DFT results

| Formula | Symmetry | System | Functional | Remark | Result |
|---|---|---|---|---|---|
| amorphous In-Ga oxide (In:Ga = 1:2) | - | O atom (bonded to 1 In and 2 Ga; 3.97 Å from the defect) at an O vacancy holding two H (charge +2; as one H on metal and a hydroxyl; the missing O was bonded to 3 Ga; nearest metals Ga at 2.0 Å, Ga at 2.1 Å, Ga at 2.3 Å, Ga at 2.8 Å and Ga at 3.1 Å) | LAK on r²SCAN geometries | such values missed their lab check; a learned potential made the glass | ¹⁷O QCC (C_Q) 5.81 MHz |
| alpha-quartz germanium dioxide | P3$_1$21, No. 152 | Mg atom occupying a Ge lattice site, charge +2, spin 2, about C1 symmetry, nucleus: O with 1 Ge at 1.80 Å, with the most spin | DD-PBE0 on HSE06 geometries | a lower, rearranged state exists; the ground state is unsure | isotropic hyperfine interaction with the oxygen-17 nucleus -17.7 MHz; electron–nuclear dipolar coupling constant T for ¹⁷O (A∥ = A$_{iso}$ + 2T) -33.7 MHz; C$_Q$(¹⁷O) -14.8 MHz; site spin magnetisation (Voronoi-cell integration) 1.028 electrons |
| H-terminated Si(110) (apart from the reaction site) | - | band of the rock of CH3 bonded to Si (2 modes per cell) at the reacting site after the step SiH3CH3(g) → SiH3* + CH3* (at two bonded surface atoms (bare Si and bare Si)), lateral cell size 1.3 nm² | r²SCAN+rVV10 | the product may have lower forms | intensity-weighted ⟨ν̃_harm⟩ 777 cm^-1; harmonic band position after H → D exchange 610 cm^-1 |
| beta-gallium oxide | - | Br atom occupying an O lattice site, O site with 3 Ga ligands, mean bond length 1.91 Å, net spin moment 0 μB when the charge is +3 and 1 μB when it is +2 | DD-r²SCAN | one charge is never the lowest (negative U); such values missed their lab check | energy released on relaxing charge state +2 from the equilibrium geometry of charge state +3 to its own 2.96 eV |
| O$_2$ adsorbed on the bare (111) surface of Ge in a (2×2) adatom plus rest-atom reconstruction | - | molecularly adsorbed at 0.60 per nm² | RPBE-D3//r²SCAN+rVV10 | the same calculation in r2SCAN+rVV10 missed its lab check; at best metastable, as a reacted form is lower in r2SCAN+rVV10; a bond of the surface opens | ΔE$_{ads}$ (negative means binding) -0.49 eV |
| MgO(100)-supported Fe_5 cluster (bare support) | - | most stable three-dimensional or standing geometry | r²SCAN+rVV10 | - | min. d(Fe–Fe), intracluster 2.28 Å; shortest interatomic distance to O in the surface 2.08 Å; net Bader charge of the cluster -0.19 e; Σm_Hirshfeld over the cluster atoms (spin only) 15.6 μ_B; adhesion energy of the cluster to the support, without cluster relaxation energy (positive = attractive) 3.50 eV |
| CH$_3$CH$_2$OH(ads) on Ir(111) with an initial EtCp coverage of 1.9 per nm² | - | simulation cell of 1.61 nm² in the surface plane | rev-vdW-DF2 | - | sum of net atomic Bader charges over the adsorbate -0.08 e; work function change upon adsorption, ΔΦ 0.23 eV; wavenumber of the stiffest harmonic adsorbate mode 3323 cm^-1 |
| rhodium silicide | Pnma, No. 62 | Cu in solid solution, rich limits from the elemental reference phases or the onset of spontaneous vacancy formation, neglecting secondary compound phases | r²SCAN | not checked against measurements | equilibrium activation energy for diffusion by the interstitial mechanism, relative to its most stable site (Rh-rich limit) 2.17 eV; equilibrium activation energy for diffusion by the interstitial mechanism, relative to its most stable site (Si-rich limit) 3.01 eV |
| amorphous phase of In-Ga-Zn-O with 2:1:3 cation stoichiometry | - | O atom (neighbours Zn at 1.98 Å (which has 4 O), Ga at 2.05 Å (4 O), In at 2.12 Å (6 O), Zn at 2.13 Å (5 O); 2.41 Å from the defect) at interstitial H (charge -1; as H on metal; nearest metals Ga at 1.6 Å, In at 1.9 Å, Zn at 2.7 Å, Zn at 3.0 Å and Ga at 3.2 Å) | LAK ΔSCF on r²SCAN geometries | not checked against measurements; a learned potential made the glass; usually not the lowest form at this charge; without the cell's charged background, about 0.2 eV higher per unit of positive charge | core-electron binding energy shift ΔCEBE of O 1s from the O mean in the defect-free film -0.82 eV |
| Cu2O | Pn-3m | Zn on Cu's site next to interstitial H, in its lowest form at each charge | HSE | one charge would lose its carrier to a band; not checked against measurements | (0/-1) defect level above the top of the valence band 2.14 eV; pressure derivative of the (0/-1) level position above the valence-band maximum -46 meV/GPa; pressure coefficient of E$_C$ − ε(0/-1) 69 meV/GPa |
| GeSe$_2$ with an amorphous structure | - | reaction Se-Se + CH3OH → Se-OCH3 + H-Se of one molecule with one Se-Se bond, at one typical 2.34 Å bond, attacked Se bonded to 1 Se and 1 Ge, leaving Se bonded to 1 Se and 1 Ge at 98° to the bond | PBE0-D3(BJ) on r²SCAN+rVV10 geometries | barely checked against measurements; a learned potential made the glass; other bonds change too; probably about 0.2 eV too low, to judge by coupled cluster on molecules | E$_a$ (from the molecule's lowest state next to the bond) 2.39 eV |
| the reaction CH3OH* → CH3O* + H* on Mo(321) precovered with 1.2 C6H6 per nm² | - | 1.67 nm² cell | RPBE//rev-vdW-DF2 | - | transition-state energy relative to the adsorbed reactant 0.49 eV; E$_a$,rev (from separately adsorbed products) 2.21 eV |